First-principles data

Ba₃PbSe₄ (Pm-3m) by DFT (LDA) (remark: doubtful: the cell and its end members may not have kept one structure) -> mixing energy relative to BaSe and PbSe in the Fm-3m structure 26.20 meV/atom